PW91 gives stannic sulfide in Fm-3m, cubic a volume of 22.9 Å³/atom.
r2SCAN predicts that tetragonal tungsten silicide in I4/mmm, tetragonal has a density of states within about 0.2 eV of the Fermi level of 0.069 states/eV per atom and an energy relative to the P6222 structure of -73.34 meV/atom.
CHGNet 0.3.0 (machine-learned potential) gives Be2MgZn2O5 in Cm, monoclinic ((001) in-plane biaxial strain of -1.5%) an energy relative to the unstrained cell of 1.928 meV/atom and a mean in-plane stress, positive in tension of -2.118 GPa.
PBE gives a sheet of GaSe (on the lattice of GaTe) a mean electron effective mass of 0.20 m_e.
LDA predicts that Ga3AlP4 in P3m1, trigonal (uniaxial strain ∥ [0001]: +2%) has a volume of 20.3 Å³/atom.
PBEsol gives Sn3CO8 in C2, monoclinic a calculated band gap of 1.11 eV.
PBEsol predicts that In3Ga2AlP6 in C2, monoclinic has a mean distance from the P site to its 4 nearest neighbours of 2.453 Å.
PBEsol predicts that Ta3NbSi4C8 in I-4m2 has a lattice constant a of 6.405 Å, a lattice constant c of 9.549 Å, a density of 7.157 g/cm³ and a mean distance to the nearest neighbour of 1.961 Å.